- Bi$_2$Zr$_4$O$_{11}$ (space group C2/c): an optimally tuned hybrid (PBE-based) tuned share of exact exchange at short range 25.1 %, spread of the Wannier function that it's tuned on 1.16 Å²
- CdZn$_3$Se$_4$ (space group P$\bar{4}$3m): an optimally tuned hybrid (PBE-based) tuned share of exact exchange at short range 33.3 %, spread of the Wannier function that it's tuned on 2.93 Å²
- TiNbSbO$_6$ (space group P$\bar{1}$): an optimally tuned hybrid (PBE-based) tuned share of exact exchange at short range 21.1 %, spread of the Wannier function that it's tuned on 1.13 Å²
- perovskite CaSnO$_3$: an optimally tuned hybrid (PBE-based) tuned share of exact exchange at short range 26.5 %, spread of the Wannier function that it's tuned on 1.02 Å²
- Ag3PS4 (space group Pmn21): an optimally tuned hybrid (PBE-based) tuned share of exact exchange at short range 28.2 %, spread of the Wannier function that it's tuned on 3.13 Å²
- Mg$_4$ZnO$_5$ (space group C2/m): an optimally tuned hybrid (PBE-based) tuned share of exact exchange at short range 34.2 %, spread of the Wannier function that it's tuned on 0.89 Å²
- sillenite Bi$_{12}$GeO$_{20}$: an optimally tuned hybrid (PBE-based) tuned share of exact exchange at short range 21.2 %, spread of the Wannier function that it's tuned on 1.56 Å²
- Zn$_3$BeO$_4$ (space group I$\bar{4}$2m): an optimally tuned hybrid (PBE-based) tuned share of exact exchange at short range 28.0 %, spread of the Wannier function that it's tuned on 0.95 Å²
- chalcopyrite CuGaTe$_2$: an optimally tuned hybrid (PBE-based) tuned share of exact exchange at short range 28.1 %, spread of the Wannier function that it's tuned on 7.13 Å²
- ScInF6 (space group R-3): an optimally tuned hybrid (PBE-based) tuned share of exact exchange at short range 43.0 %, spread of the Wannier function that it's tuned on 0.63 Å²
- AgCd$_2$GaSe$_4$ (space group I$\bar{4}$2m): an optimally tuned hybrid (PBE-based) tuned share of exact exchange at short range 32.6 %, spread of the Wannier function that it's tuned on 2.74 Å²
- Mg5Te4S (space group I-4m2): an optimally tuned hybrid (PBE-based) tuned share of exact exchange at short range 45.1 %, spread of the Wannier function that it's tuned on 2.76 Å²
- Na$_3$Sr$_3$GaAs$_4$ (space group P6$_3$mc): an optimally tuned hybrid (PBE-based) tuned share of exact exchange at short range 30.1 %, spread of the Wannier function that it's tuned on 3.50 Å²
- CaZrV$_2$O$_8$ (space group I$\bar{4}$m2): an optimally tuned hybrid (PBE-based) tuned share of exact exchange at short range 21.7 %, spread of the Wannier function that it's tuned on 1.04 Å²
- Mg$_4$CdSe$_5$ (space group P3m1): an optimally tuned hybrid (PBE-based) tuned share of exact exchange at short range 38.1 %, spread of the Wannier function that it's tuned on 2.86 Å²
- CuInSiS$_4$ (space group I$\bar{4}$): an optimally tuned hybrid (PBE-based) tuned share of exact exchange at short range 26.4 %, spread of the Wannier function that it's tuned on 0.66 Å²
- Sr$_2$Ag$_2$ZrS$_5$ (space group C2/m): an optimally tuned hybrid (PBE-based) tuned share of exact exchange at short range 33.2 %, spread of the Wannier function that it's tuned on 2.30 Å²
- stannite Cu2ZnSiTe4 (space group I-42m): an optimally tuned hybrid (PBE-based) tuned share of exact exchange at short range 30.7 %, spread of the Wannier function that it's tuned on 3.21 Å²
- CuHg$_2$BS$_4$ (space group I$\bar{4}$): an optimally tuned hybrid (PBE-based) tuned share of exact exchange at short range 23.2 %, spread of the Wannier function that it's tuned on 2.40 Å²
- CaAs2O6 (space group P-31m): an optimally tuned hybrid (PBE-based) tuned share of exact exchange at short range 27.4 %, spread of the Wannier function that it's tuned on 0.85 Å²
- Cu$_2$MgGeSe$_4$ (space group I$\bar{4}$2m): an optimally tuned hybrid (PBE-based) tuned share of exact exchange at short range 26.8 %, spread of the Wannier function that it's tuned on 0.71 Å²
- alpha-GaGeTe: an optimally tuned hybrid (PBE-based) tuned share of exact exchange at short range 25.9 %, spread of the Wannier function that it's tuned on 2.37 Å²
- SiSe (space group Cmc2$_1$): an optimally tuned hybrid (PBE-based) tuned share of exact exchange at short range 34.8 %, spread of the Wannier function that it's tuned on 2.24 Å²
- SrCuSF (space group P4/nmm): an optimally tuned hybrid (PBE-based) tuned share of exact exchange at short range 25.0 %, spread of the Wannier function that it's tuned on 2.20 Å²
- Ag$_2$Ga$_2$Te$_3$Se (space group C2): an optimally tuned hybrid (PBE-based) tuned share of exact exchange at short range 30.1 %, spread of the Wannier function that it's tuned on 3.20 Å²
- BaMgBiF (space group P4/nmm): an optimally tuned hybrid (PBE-based) tuned share of exact exchange at short range 29.7 %, spread of the Wannier function that it's tuned on 4.65 Å²
- MoN$_2$ (space group P$\bar{6}$m2): an optimally tuned hybrid (PBE-based) tuned share of exact exchange at short range 10.2 %, spread of the Wannier function that it's tuned on 1.98 Å²
- CdSiN$_2$ (space group Pna2$_1$): an optimally tuned hybrid (PBE-based) tuned share of exact exchange at short range 22.9 %, spread of the Wannier function that it's tuned on 1.49 Å²
- CaCu$_2$S$_2$ (space group P$\bar{3}$m1): an optimally tuned hybrid (PBE-based) tuned share of exact exchange at short range 25.7 %, spread of the Wannier function that it's tuned on 2.48 Å²
- orthorhombic CaZrO3 (space group Pnma): an optimally tuned hybrid (PBE-based) tuned share of exact exchange at short range 26.1 %, spread of the Wannier function that it's tuned on 1.19 Å²
- AgCuCdSiS$_4$ (space group Pc): an optimally tuned hybrid (PBE-based) tuned share of exact exchange at short range 29.5 %, spread of the Wannier function that it's tuned on 2.17 Å²
- LiInS$_2$ (space group Pna2$_1$): an optimally tuned hybrid (PBE-based) tuned share of exact exchange at short range 31.3 %, spread of the Wannier function that it's tuned on 2.12 Å²